When InSbTe2 (R-3m) is calculated with MACE-MPA-0 (machine-learned potential), the E_f is -0.20 eV per atom.
We ran PBEsol on Pd4 Sr3 Y1 (Cm) (remark: doubtful: it relaxed to a cell whose proportions differ from the given one's by over 8%) and found that its E_f is -0.59 eV per atom.
We ran MACE-MPA-0 (machine-learned potential) on germanium ditelluride (I-42d) (remark: doubtful: it relaxed to a cell whose proportions differ from the given one's by over 8%) and found that its E_f is -0.02 eV per atom.
When Mn2 Zn1 Zr3 (P4/mmm) is calculated with r2SCAN (remark: doubtful: it includes the strain energy of another functional's geometry), the E_f is -0.02 eV per atom.
We ran PBEsol on Au2 K1 Te2 Tl1 (P-3m1) and found that its E_f is -0.38 eV per atom.
We ran AM05 on ordered KI0.75Cl0.25 (Pm-3m) and found that its E_f is -1.76 eV per atom.
We ran HSE06 on N2 Sn3 Y6 (I4/mmm) (remark: doubtful: it includes the strain energy of another functional's geometry) and found that its E_f is -1.22 eV per atom.
We ran r2SCAN on ordered In0.5GaAl0.5NP (P1) and found that its E_f is -0.36 eV per atom.
When Co1 Ir5 Rh4 (P4/mmm) is calculated with PET-OMat-S (machine-learned potential), the E_f is -0.01 eV per atom.
When Cu1 In1 Mg1 Pt1 (F-43m) is calculated with r2SCAN+SOC, the E_f is -0.43 eV per atom.
When Ti3MoRh (Cmcm) is calculated with HSE06 (remark: doubtful: it includes the strain energy of another functional's geometry), the E_f is -0.49 eV per atom.
We ran r2SCAN on ordered Hg0.2Zn0.3Cd0.5S0.4Se0.6 (Cm) and found that its E_f is -0.67 eV per atom.
When Co3 Ga4 Ir1 (Pmmm) is calculated with PBEsol, the E_f is -0.33 eV per atom.
When ordered Cs0.5Rb0.5Sn2Br5 (I422) is calculated with HSE06, the E_f is -1.16 eV per atom.
When Cs4BeP2 (R-3m) is calculated with r2SCAN, the E_f is -0.51 eV per atom.
When LaSeO3F (P-1) is calculated with LDA (remark: doubtful: it includes the strain energy of another functional's geometry), the E_f is -2.47 eV per atom.
When Ba3 Mg2 (P4/mmm) is calculated with r2SCAN+rVV10, the E_f is -0.04 eV per atom.
When Ge2 In2 O8 Sr1 (P-3) is calculated with r2SCAN, the E_f is -2.02 eV per atom.
When a sheet of Cu2CrSe4 (P-42m) (1 layer) is calculated with rev-vdW-DF2, the E_f is -0.15 eV per atom.
We ran LDA on lithium tellurate (P4122) (remark: doubtful: it includes the strain energy of another functional's geometry) and found that its E_f is -1.87 eV per atom.
When Co1 Ga1 Mo1 (I4mm) is calculated with r2SCAN, the E_f is -0.07 eV per atom.
When W3Mo3Al2 (Pmm2) is calculated with PET-OMAD-S (machine-learned potential), the E_f is -0.14 eV per atom.
We ran r2SCAN on SrPdIn2Ga2 (Cmc21) and found that its E_f is -0.49 eV per atom.
We ran PBEsol on ZrTiFe2H2 (C2/m) and found that its E_f is -0.34 eV per atom.